{"formula": "cubic FeNi3(111) grown on hexagonal Nb2AlC(0001)", "xc": "r2SCAN+rVV10", "W_sep [J/m²]": 5.21, "shortest nearest-neighbour distance across the interface [Å]": 2.48, "contact potential difference Φ(film) − Φ(substrate) [eV]": 0.454}
{"formula": "Ag3Ga on amorphous Al2O3", "xc": "r2SCAN with HSE06 band edges", "remark": "a learned potential made the glass; doubtful", "p-type barrier height [eV]": 4.34}
{"formula": "cubic SrPd2(111) grown on hexagonal Ru(0001)", "xc": "r2SCAN+rVV10", "W_sep [J/m²]": 2.76, "shortest nearest-neighbour distance across the interface [Å]": 2.73, "contact potential difference Φ(film) − Φ(substrate) [eV]": -2.15}
{"formula": "GaSe(0001) [P63/mmc] grown on cubic GaP(111)B", "xc": "r2SCAN+rVV10", "W_sep [J/m²]": 0.373, "shortest nearest-neighbour distance across the interface [Å]": 2.53, "interface dipole (ID) [eV]": -0.805}
{"formula": "cubic CuBr(110) grown on cubic InP(100), coincidence cell 2", "xc": "r2SCAN+rVV10", "shortest nearest-neighbour distance across the interface [Å]": 2.14}
{"formula": "cubic bismuth platinate", "sg": "Fd-3m", "xc": "r2SCAN", "shear modulus G [GPa]": 83, "E [GPa]": 218}
{"formula": "Cmc21 Rb2Se3(010) on Fd-3m Ge(100), fit 2", "xc": "r2SCAN+rVV10", "W_sep [J/m²]": 0.679, "shortest nearest-neighbour distance across the interface [Å]": 2.56, "interface dipole (ID) [eV]": -2.45}
{"formula": "bilayer with SnS2 on top of PbBi2Te4", "xc": "r2SCAN+rVV10", "interlayer binding energy [meV Å⁻²]": 13.2, "vdW gap width [Å]": 3.41, "interfacial dipole shift [eV]": 0.170}
{"formula": "P-1 HfZrO4(110) [baddeleyite (110)] on C2/m Sc2Si2O7(110)", "xc": "r2SCAN+rVV10", "W_sep [J/m²]": 1.66, "shortest nearest-neighbour distance across the interface [Å]": 2.05, "interface dipole (ID) [eV]": -1.10}
{"formula": "trigonal Rb2PtC2(10-10)/cubic MgS(100) heterostructure", "xc": "r2SCAN+rVV10 with HSE06 band edges", "valence band offset E_v(film) − E_v(substrate) [eV]": 3.80, "conduction band offset E_c(film) − E_c(substrate) [eV]": 1.45}
{"formula": "cubic Ag2O(100) grown on tetragonal CdZnTe2(100) [zincblende (110)]", "xc": "r2SCAN+rVV10", "W_sep [J/m²]": 1.16, "shortest nearest-neighbour distance across the interface [Å]": 2.17, "interface dipole (ID) [eV]": -0.166}
{"formula": "I4/m Nb5Se4(100) on Fm-3m CaF2(111)", "xc": "r2SCAN+rVV10", "remark": "this method failed a lab check: work of separation", "W_sep [J/m²]": 0.200}
{"formula": "Ni2Si on BAs(001)", "xc": "r2SCAN", "interfacial energy γ [J/m²]": 1.46}
{"formula": "cubic SrS(100) grown on cubic SrZrO3(100)", "xc": "r2SCAN+rVV10", "W_sep [J/m²]": 1.67, "shortest nearest-neighbour distance across the interface [Å]": 2.62, "interface dipole (ID) [eV]": 0.857}
{"formula": "body-centered cubic Li(110) on a wolframite-type ZnWO4(010) substrate", "xc": "r2SCAN+rVV10 with HSE06 band edges", "remark": "this method failed a lab check: a barrier's change between two metals on one substrate", "n-type barrier height [eV]": 0.350, "p-type barrier height [eV]": 4.00}
{"formula": "orthorhombic NiSi(011) on a wurtzite-stannite Cu2HgSiS4(110) substrate", "xc": "r2SCAN+rVV10 with HSE06 band edges", "remark": "this method failed a lab check: a barrier's change between two metals on one substrate", "n-type barrier height [eV]": 0.555, "p-type barrier height [eV]": 1.09}
{"formula": "Cu3Au-type HfIr3(110) grown on rhombohedral CuAlO2(01-12)", "xc": "r2SCAN+rVV10", "remark": "this method failed a lab check: work of separation", "W_sep [J/m²]": 1.83}
{"formula": "trigonal MgCl2(0001) grown on trigonal Mg3Nb6O11(10-10)", "xc": "r2SCAN+rVV10", "W_sep [J/m²]": 0.583, "shortest nearest-neighbour distance across the interface [Å]": 1.92, "interface dipole (ID) [eV]": 0.142}
{"formula": "cubic TiN(100) on a cubic KCl(100) substrate", "xc": "r2SCAN+rVV10 with HSE06 band edges", "remark": "this method failed a lab check: a barrier's change between two metals on one substrate", "n-type barrier height [eV]": 1.66, "p-type barrier height [eV]": 4.94}
{"formula": "NaCl-type TmN(100) grown on monoclinic ZnSiO3(110)", "xc": "r2SCAN+rVV10", "W_sep [J/m²]": 1.05, "shortest nearest-neighbour distance across the interface [Å]": 2.03, "interface dipole (ID) [eV]": -1.31}
{"formula": "Fm-3m PbS(110) on I41/amd ZrSiO4(100)", "xc": "r2SCAN+rVV10 with HSE06 band edges", "valence band offset E_v(film) − E_v(substrate) [eV]": 3.56, "conduction band offset E_c(film) − E_c(substrate) [eV]": -2.49}
{"formula": "hexagonal GaN(11-20)/trigonal Si3N4(10-10) heterostructure", "xc": "r2SCAN+rVV10 with HSE06 band edges", "valence band offset E_v(film) − E_v(substrate) [eV]": -0.474, "conduction band offset E_c(film) − E_c(substrate) [eV]": -3.42, "lab value": "the interface of GaN with Si3N4: valence band offset 0.6 eV (Si3N4's edge is the higher, MBE film, in situ XPS); the interface of GaN with Si3N4 (amorphous): conduction band offset 2.3 eV (Si3N4's edge is the higher, approximate, nominal SiN, LPCVD film)"}
{"formula": "P-6m2 MoP(0001) on R-3m Sr3P2O8(0001)", "xc": "r2SCAN+rVV10 with HSE06 band edges", "remark": "this method failed a lab check: a barrier's change between two metals on one substrate", "n-type barrier height [eV]": 2.78, "p-type barrier height [eV]": 4.75}
{"formula": "tetragonal Ba4Sb2O(101)/cubic BaTe(100) heterostructure", "xc": "r2SCAN+rVV10 with HSE06 band edges", "valence band offset E_v(film) − E_v(substrate) [eV]": 1.19, "conduction band offset E_c(film) − E_c(substrate) [eV]": 0.105}